[MS-B86bl] tetragonal TiZn2Sb [P4/mmm, #123]: atomic volume = 17.2 Å^3/atom
[EAM (force field)] orthorhombic MgCuAl [Imma, #74] (remark: without LO-TO splitting): ω_max(Γ) = 361 1/cm